DFT results

clean copper (111) surface, reaction Ru(tmm)(CO)3 → Ru(CO)3* + tmm* (Ru(tmm)(CO)3 = tricarbonyl(trimethylenemethane)ruthenium) at a full inhibitor layer of p-toluidine (bound by toluidine → C7H8N* + ½ H2; 4.0 per nm²), less one molecule per cell,, 1.48 nm² supercell, gas pressure 10 Pa by transition-state theory on optB88-vdW//r²SCAN+rVV10 (remark: not checked against measurements; from a constrained structure, not a true saddle; the inhibitors move aside, over an unknown barrier; the product can fall back, so it assumes a further step that takes 1 s; the top may be a constrained point on the way into the layer; with estimated vibrations) → log10 of the net rate per site in s⁻¹, ignoring competing reactions (150 °C) -13.9, log10 of the net rate per site in s⁻¹, ignoring competing reactions (250 °C) -13.8, log10 of the net rate per site in s⁻¹, ignoring competing reactions (350 °C) -13.7
clean tungsten (110) surface, (tert-butylimido)tris(dimethylamido)tantalum adsorbed on a full inhibitor layer of aniline (bound by aniline → C6H6N* + ½ H2; 2.7 per nm²), less one molecule per cell,, A = 1.48 nm² per cell by r²SCAN+rVV10 (remark: its electronic state is in doubt) → shortest distance from the molecule's H to the surface's W 2.41 Å, height of the precursor's Ta above the undisturbed layer's top heavy atom 3.3 Å, net Bader charge of the adsorbed molecule -0.04 e